Computed values

GaN(0001), with OH on three in four of the top Ga atoms and H2O on the rest, etch step *Ga + *OH + HCl(g) → *Ga-Cl + H2O(g) (HCl turning OH into H2O), 1.05 nm² cell; r2SCAN+rVV10 (remark: other bonds change too; the polar slab has an unscreened field; the surface is metastable, as it has a lower form); ZPE correction to the reaction energy (separated reactants → separated products): 0.05 eV
F-covered Cu(111) (1.1 F atoms per nm² on the terrace), etch step *CuF + *F → CuF2(g) (the Cu is an adatom, and takes F from the terrace), 0.88 nm² surface cell; r2SCAN+rVV10 (remark: the open-shell product is less sure); ZPE correction to ΔEr to the separated products: -0.01 eV